* Ruddlesden-Popper Ba2ZrO4 (I4/mmm), Bi substituting for Ba, 1 in 10: DFT (PBEsol) substitution energy 5.14 eV
* InGa5P4As2 (C222), Sn_Ga defect (site 1 of 3), substituted fraction x = 1/10: HSE06 hybrid DFT (remark: doubtful: it includes the strain energy of another functional's geometry) substitution energy 1.97 eV
* Ba2In2O5 (barium indium oxide) (C2/c), Ge_In defect, substituted fraction x = 1/8: HSE06 hybrid DFT substitution energy 0.02 eV
* La2Zn2AsSbO2 (P4mm), Cd_Zn defect, substituted fraction x = 1/8: HSE06 hybrid DFT substitution energy 0.34 eV
* rhombohedral Bi2Te3 (R-3m), As substituting for Te (3-fold site), 1 in 21: r2SCAN meta-GGA (remark: doubtful: it includes the strain energy of another functional's geometry) substitution energy 1.25 eV
* TaCo4Cu (F-43m), Fe substituting for Cu, 1 in 4: DFT-LDA (remark: doubtful: it includes the strain energy of another functional's geometry) substitution energy 0.08 eV
* TlSe-type InGaTe2, Si_In defect, substituted fraction x = 1/8: DFT (PBEsol) (remark: doubtful: the cell's symmetry or starting geometry may have kept it from a lower structure) substitution energy 2.06 eV
* wurtzite GaN, As_Ga defect, substituted fraction x = 1/18: r2SCAN+rVV10 substitution energy 4.43 eV
* Ba2ScIrO6 (Fm-3m), C substituting for O, 1 in 18: DFT (PBEsol) substitution energy 5.22 eV
* BC8 Si, Ge_Si defect, substituted fraction x = 1/64: r2SCAN meta-GGA substitution energy 0.22 eV
* NbVMnSe4 (P1), As substituting for Se (next to 1 Mn, 1 Nb and 2 V), 1 in 16: r2SCAN meta-GGA (remark: doubtful: the cells may differ in a second way, such as a distortion that only some of them made, so their differences needn't come from the stated change) substitution energy 0.81 eV
* Ni2SiO4 (Fd-3m), Ti_Si defect, substituted fraction x = 1/4: r2SCAN+rVV10 substitution energy -0.90 eV
* epsilon-FeSi, Cu_Fe defect, substituted fraction x = 1/16: DFT (PBEsol) substitution energy 1.18 eV
* Ba3GeO5 (P-43m), Cs_Ba defect, substituted fraction x = 1/12: DFT (PBEsol) substitution energy 3.57 eV
* intermetallic La2CoZnBi (P4/mmm), Mg_Zn defect, substituted fraction x = 1/6: SevenNet-l3i5 (machine-learned potential) substitution energy 0.24 eV
* Cd4Zn4S5Te3 (P3m1), Cl_S defect (site 5 of 5), substituted fraction x = 1/15: MACE-MPA-0 (machine-learned potential) substitution energy -0.35 eV
* Ga6AlP3As4 (Cm), Ti_Ga defect (site 3 of 6), substituted fraction x = 1/18: AM05 (remark: doubtful: it includes the strain energy of another functional's geometry) substitution energy 0.83 eV
* intermetallic KGa3 (F222), Sn_Ga defect (5-fold site), substituted fraction x = 1/18: r2SCAN+SOC (remark: doubtful: it includes the strain energy of another functional's geometry) substitution energy 0.65 eV
* Ge3Bi2Te6 (Cm), Sb_Te defect (site 4 of 6), substituted fraction x = 1/18: HSE06 hybrid DFT (remark: doubtful: it includes the strain energy of another functional's geometry) substitution energy 0.49 eV
* Ge5Si7 (Pm), Sb substituting for Ge (site 1 of 5), 1 in 10: r2SCAN meta-GGA substitution energy 1.14 eV
* ZnMoO4 (C2/m), N substituting for O (site 3 of 5), 1 in 16: BEEF-vdW (remark: doubtful: it includes the strain energy of another functional's geometry) substitution energy 4.58 eV
* CaAgGe2 (calcium silver germanide) (Pnma), Y_Ca defect, substituted fraction x = 1/8: r2SCAN+SOC (remark: doubtful: it includes the strain energy of another functional's geometry) substitution energy -0.37 eV
* Cu3Au-type TiPt3, Si_Pt defect, substituted fraction x = 1/24: DFT (PBEsol) substitution energy 1.41 eV
* Y2Pt3CuGe4 (yttrium platinum copper germanide) (C222), Ni_Pt defect (4-fold site), substituted fraction x = 1/9: DFT (PBEsol) substitution energy 0.50 eV